Computed values

formula, space group, case, method, remark, result, observed
Sn5S4Se, R-3m, -, PET-OMAD-S (machine-learned potential), -, elastic modulus C44 46.84 GPa; isotropic Poisson ratio (VRH) 0.317; polycrystalline longitudinal elastic wave velocity vl 4.096 km s⁻¹; S-wave velocity of the polycrystalline material 2.119 km s⁻¹; θD^el 244.4 K, -
copper antimony ditelluride, Pnma, -, DFT (PBEsol), -, θD^el 191.6 K, CuSbTe2 (phase not stated): Debye temperature = 175 K
ordered Sc0.2In0.6Ga0.2N, R3m, -, PET-MAD-S 1.6+D3(BJ) (machine-learned potential), -, lowest q = 0 optical phonon frequency ν_opt (minus sign if imaginary) 51.83 cm⁻¹, -
CsPbCO3F, P-6m2, -, DFT (r2SCAN), -, lowest q = 0 optical phonon frequency ν_opt (minus sign if imaginary) -97.48 cm⁻¹, -
CdInLiSe3, Cm, -, DFT (r2SCAN), -, CBM effective mass 0.18 m₀, -
As2BaO11Ta2, R-3m, (11-20) plane strained biaxially by -2.4%, DFT (PBEsol), without LO-TO splitting, highest phonon wavenumber at q = 0 (without LO–TO splitting) 1065 cm⁻¹, -
D03 AlCu3, -, "+1.5% strain along [111], no Poisson relaxation", PET-OMat-S (machine-learned potential), -, strain energy Es 2.202 meV/atom; uniaxial tensile stress (negative in compression) 3.724 GPa, -
Cd3Hg2MgS6, P3m1, under uniaxial strain of +1.6% in the [11-20] direction, hybrid DFT (HSE06), -, mean transverse normal strain -0.572 %, -
Mg2CdO3, P-3m1, at 4 GPa, hybrid DFT (HSE06), -, calculated band gap 3.8 eV, -
In2S2Te, I41md, -, DD-r²SCANH, -, calculated band gap 3.0 eV, -
La4O, Pm-3m, -0.8% biaxial strain in the (110) plane, TM, -, calculated band gap 0.0 eV, -
MgPd2Sn, Fm-3m, -, PET-MAD-S 1.6 (machine-learned potential), -, lowest q = 0 optical phonon frequency ν_opt (minus sign if imaginary) 83.57 cm⁻¹, -
PtCd5, P-62m, -, MS2, -, electronic density of states near the Fermi level (within about 0.2 eV) 0.290 states/eV per atom, -
ordered Na3AlAs1.5P0.5, Cm, -, DFT (PBEsol), -, CBM effective mass 0.15 m₀, -
ruthenium tetroxide, C2/c, at 1.5 GPa, MACE-MPA-0+D3(BJ) (machine-learned potential), -, lowest q = 0 optical phonon frequency ν_opt (minus sign if imaginary) 42.83 cm⁻¹, -
KTlHfF6, P312, -, DFT (r2SCAN), -, ΔEf -3.4 eV atom⁻¹, -